{"formula": "underdense amorphous InGaZnO4 of density 5.24 g/cm³", "case": "O atom (bonded to 1 In, 1 Ga and 1 Zn at 1.82 to 2.16 Å), defect-free, melt-quenched sample 7", "xc": "LAK on r²SCAN geometries", "remark": "such values missed their lab check; a learned potential made the glass", "quadrupole coupling C_Q of ¹⁷O [MHz]": 3.39}
{"formula": "monoclinic Lu5Ir2", "sg": "C2/c", "case": "r2SCAN-relaxed structure, b < c < a", "xc": "HSE06", "mean Fermi velocity [×10⁵ m/s]": 2.75}
{"formula": "hexagonal tantalum mononitride", "sg": "P-6m2", "case": "V_Ta–F complex, F coordination: 2 Ta + 4 N", "xc": "r²SCAN", "Bader charge of F [e]": -0.71, "Bader volume of F [Å³]": 8.6}
{"formula": "atomic Br adsorbed on Ru(0001), with a quarter layer of O in hcp hollows (2×2)", "case": "surface coverage 0.99 /nm²", "xc": "RPBE", "shortest bond from adsorbate Br to surface Ru [Å]": 2.65}
{"formula": "unsupported r-HfO2(111) film (R3, 5 cation layers)", "case": "indexed on a 5.1 × 5.1 × 5.1 Å cell, at -1.5% biaxial strain, bare, faces named by its polarization as cut", "xc": "r²SCAN+rVV10", "remark": "not checked against measurements; the film left that phase as it relaxed, and what it became depends on the search; the k-mesh can miss a band edge", "ionisation energy (polarization's positive face) [eV]": 7.39, "ionisation energy (polarization's negative face) [eV]": 7.39, "electron affinity (polarization's positive face) [eV]": 2.58, "electron affinity (polarization's negative face) [eV]": 2.57, "theoretical band gap (counting any surface states) [eV]": 4.81}
{"formula": "gaseous MoOBr3", "case": "name: tribromooxomolybdenum", "xc": "ωB97M-V//ωB97X-D3(BJ)", "Mo 4d share of the orbital emptied by vertical ionization [%]": 56, "Br 4p share of the orbital emptied by vertical ionization [%]": 38, "root-mean-square radius of the orbital emptied by vertical ionization [Å]": 1.8}
{"formula": "5-layer stack of WSe2 in AbA BaB AcA CaC AcA stacking", "case": "stacking listed bottom to top, anions in uppercase", "xc": "LDA", "remark": "not checked against measurements", "lattice constant (fixed at the lone layer's) [Å]": 3.252, "electrostatic potential step (vacuum above minus below) [mV]": -65.2, "out-of-plane 2D polarization (positive upward) [pC/m]": -0.577}
{"formula": "hydroxylated α-Al2O3(0001), with 15.3 bridging OH per nm²", "case": "band of the Mo-F stretch of F bonded to Mo (one mode per cell) at the reacting site after the step O-MoF5* + H2O → O-MoF4(OH)* + HF (earlier: MoF6 binds at O-H and loses F as HF), 1.4 nm² cell", "xc": "GGA-PBEsol", "remark": "the product may have lower forms", "mean length of the stretching bonds [Å]": 1.851}
{"formula": "free-standing (-111) slab of monoclinic (P21/c) Hf0.5Zr0.5O2 with 10 cation layers", "case": "plane-by-plane Hf/Zr ordering, uncovered surfaces", "xc": "r²SCAN+rVV10", "remark": "not checked against measurements", "mean bond length of O bound to 2 cations (at the face with the higher vacuum level) [Å]": 1.98, "mean Bader charge of O bound to 2 cations (at the face with the higher vacuum level) [e]": -1.21, "mean bond length of O bound to 3 cations (at the face with the higher vacuum level) [Å]": 2.14, "mean Bader charge of O bound to 3 cations (at the face with the higher vacuum level) [e]": -1.33, "mean bond length of O bound to 4 cations (at the face with the higher vacuum level) [Å]": 2.19, "mean Bader charge of O bound to 4 cations (at the face with the higher vacuum level) [e]": -1.36}
{"formula": "wurtzite gallium(III) nitride", "case": "As_{Ga} center, N↑ − N↓ equivalent to 1 μB at q = +1 and 0 μB at q = 0", "xc": "DD-r²SCAN", "remark": "one charge is never the lowest (negative U); such values missed their lab check", "emission width at 0 K (hole capture at charge 0) [eV]": 0.48}
{"formula": "the aqueous cleavage of the Si-Ge bond of SiH2(GeH3)-GeH3 (a cluster model of SiGe) by OH⁻", "case": "3 further explicit waters, etchant at 1 mol/L, associative path", "xc": "ωB97M-V/SMD//B3LYP-D4", "remark": "this method missed its lab check", "electronic energy of the reactant complex relative to the separated reactants [kJ/mol]": -22.1, "electronic energy of the first transition state relative to the separated reactants (Si-O forms) [kJ/mol]": -16.6, "electronic energy of the first intermediate relative to the separated reactants (adduct) [kJ/mol]": -40.2, "electronic energy of the second intermediate relative to the separated reactants (with the bond broken and a new group on the center) [kJ/mol]": -52.3, "electronic energy of the third transition state relative to the separated reactants (H transfer) [kJ/mol]": -25.1, "electronic energy of the product complex relative to the separated reactants [kJ/mol]": -107.5}
{"formula": "individual Ga atom on a free-standing 1H-MoS2 membrane with a defect cut from its upper face by removing one Mo and three S atoms bonded to it", "xc": "rev-vdW-DF2 on r²SCAN+rVV10 geometries", "remark": "not checked against measurements; a trap on the path costs more to leave; from below, a trap on the path costs more to leave; leaving the opening costs more", "barrier to pass through the sheet from where it lands (from above) [eV]": 0.21, "barrier to pass through the sheet from where it lands (from below) [eV]": 0.21}
{"formula": "gas-phase dissociative electron attachment e⁻ + BH(OtBu) → BH⁻ + OtBu", "xc": "r²SCAN-D4//ωB97X-D3(BJ)", "remark": "not checked against measurements", "thermochemical threshold energy at 0 K [eV]": 4.95}
{"formula": "the gas-phase oxidative addition CoCp(CO) + CH4 → CoH(CH3)Cp(CO)", "xc": "ωB97X-D3(BJ)", "activation entropy at 298 K and 1 bar (from separated reactants, singlet path) [J/(mol K)]": -155.4, "zero-point contribution to the activation enthalpy (from separated reactants, singlet path) [kJ/mol]": 3.1}
{"formula": "substitutional N at the O site in a-InGaZnO with In:Ga:Zn = 5:1:6", "case": "charge +1, as N bonded to an O, with O bonded to Zn at 2.07 Å, In at 2.11 Å, and N bonded to Ga at 1.93 Å, Zn at 1.97 Å, Zn at 2.20 Å", "xc": "r²SCAN", "remark": "a learned potential made the glass", "O-N bond length [Å]": 1.527, "highest harmonic wavenumber of the defect's atoms, with the host held [cm-1]": 756, "Bader charge of that O [e]": -0.89, "Bader charge of that N [e]": -0.88}
{"formula": "isolated ZnO(10-10) slab of 6 cation planes built from the P6_3mc wurtzite phase", "case": "2x1 slab supercell without adsorbates", "xc": "r²SCAN+rVV10", "remark": "not checked against measurements; the k-mesh can miss a band edge", "ionisation energy (mean of both faces) [eV]": 5.92, "electron affinity (mean of both faces) [eV]": 4.80, "theoretical band gap (counting any surface states) [eV]": 1.11}
{"formula": "CuAl2", "sg": "I4/mcm", "case": "free-standing 2.83 nm thick (110) film, 27 atomic layers, both faces Al-terminated and cut 0.77 Å above the next Cu layer, 300 K, current along [001]", "xc": "RPBE on rescaled r²SCAN geometries", "remark": "not checked against measurements", "ballistic conductance per width [G₀/nm]": 37.3, "ballistic conductance per cross-sectional area [×10¹⁵ S/m²]": 1.00, "ratio to the bulk's ballistic conductance per area": 0.888, "ratio to the bulk's conductivity (at the same constant relaxation time)": 0.788}
{"formula": "the reactant complex of the gas-phase reaction HfCl4 + Si(OSiH3)3 → HfCl3 + SiCl(OSiH3)3", "case": "doublet; second reactant: a molecular model of an E′ centre, which is a threefold Si with an unpaired electron; surface modeled: silica", "xc": "ωB97X-D3(BJ)", "entropy at 298 K and 1 bar relative to the separated reactants [J/(mol K)]": -201.3, "Hf-Si distance (additional bond between the two reactants) [Å]": 3.08, "Hf-Si Mayer bond order (additional bond between the two reactants)": 0.19, "Hf-O distance (additional bond between the two reactants) [Å]": 2.29, "Hf-O Mayer bond order (additional bond between the two reactants)": 0.31, "total Hirshfeld charge on the first reactant's atoms [e]": -0.09}
{"formula": "gaseous HfMe4", "case": "name: tetramethylhafnium", "xc": "ωB97X-D3(BJ)", "Hirshfeld charge on the Hf atom [e]": 0.80, "Hirshfeld charge on each methyl ligand [e]": -0.20}
{"formula": "bare Cu(111) surface relative to amorphous SiO2 with 4.1 OH nm⁻²", "case": "initial uptake of tetrakis(dimethylamido)hafnium after the inhibitor benzotriazole (100 Pa; a layer with a one-molecule gap in each cell wherever it stays), precursor pressure of 10 Pa", "xc": "transition-state theory on optB88-vdW//r²SCAN+rVV10 (no better than guessing on published processes)", "remark": "r2SCAN+rVV10 missed its lab check on sticking probabilities; first steps on ideal surfaces, not a film's selectivity; one patch of a glass that a learned potential made; the limits are for a further step that takes 1 s or no time; the slab has a lower form; this approach missed its lab check on selectivity; uptake on Cu(111) may be too high; uptake on SiO2 may be too low", "lower limit of log10 of the uptake rate on Cu(111) over that on SiO2 (250 °C)": -16.2, "lower limit of log10 of the uptake rate on Cu(111) over that on SiO2 (350 °C)": -15.1, "upper limit of log10 of the uptake rate on Cu(111) over that on SiO2 (250 °C)": -15.1, "upper limit of log10 of the uptake rate on Cu(111) over that on SiO2 (350 °C)": -12.9}
{"formula": "bare W(110) versus amorphous Si3N4 with 4.3 NH2 and 4.3 NH per nm²", "case": "initial uptake of bis(cyclopentadienyl)dimethylhafnium after the inhibitor aniline (100 Pa; a full layer wherever it stays), precursor at 10 Pa", "xc": "transition-state theory on optB88-vdW//r²SCAN+rVV10 (no better than guessing on published processes)", "remark": "r2SCAN+rVV10 missed its lab check on sticking probabilities; first steps on ideal surfaces, not a film's selectivity; one patch of a glass that a learned potential made; the slab has a lower form; this approach missed its lab check on selectivity; uptake on W(110) is rough", "log10 of the uptake rate on W(110) over that on Si3N4 (150 °C)": 2.5, "log10 of the uptake rate on W(110) over that on Si3N4 (250 °C)": 1.8, "log10 of the uptake rate on W(110) over that on Si3N4 (350 °C)": 1.4}
{"formula": "cubic aluminum", "sg": "Fm-3m", "case": "large island, one atomic layer thick, on the (111) facet, unreconstructed surface, 2D Wulff shape, T = 0 K, steps included: close-packed A-type (square microfacet), close-packed B-type (triangular microfacet), open along [11-2]", "xc": "r²SCAN+rVV10 on rescaled PBEsol geometries", "remark": "this method missed its lab check; not converged with the slab's thickness or the k-mesh", "ratio of the island's greatest width to its least": 1.07, "share of the island's perimeter (taken by the A step) [%]": 32, "share of the island's perimeter (taken by the B step) [%]": 35, "share of the island's perimeter (taken by the open step along [11-2]) [%]": 32}
{"formula": "Si0.5Ge0.5(100), with OH on each dimer's Si and H on its Ge, on alternate sides of the row", "case": "reaction O-H* + SiMe3(NMe2) → O-SiMe3* + HNMe2 (first ligand exchange), surface cell area 1.22 nm²", "xc": "HSE06-D3(BJ)//r²SCAN+rVV10", "remark": "not checked against measurements; one random arrangement of the alloy", "adsorption energy before reaction (negative if bound) [eV]": -0.87, "reaction energy (from the separated reactants to the separated products) [eV]": -1.10, "reaction energy (from the separated reactants to the separated products, at the best site found) [eV]": -1.17, "reaction energy (from the separated reactants to the adsorbed products, before desorption) [eV]": -1.45, "desorption energy of the gaseous product [eV]": 0.35}
{"formula": "Ge dangling bond (backed by two Ge and one O) with B in place of the Ge near the interface of Al2O3 on Ge(001)", "case": "0.8 Å below the upper Al2O3/Ge(001) interface (interface 1), in the Ge", "xc": "HSE06", "remark": "one site in one model; the defect moves or rebonds away from this site; this method missed its lab check", "isotropic Ge-73 hyperfine coupling of the atom with the most spin (charge state -1) [MHz]": -246.3}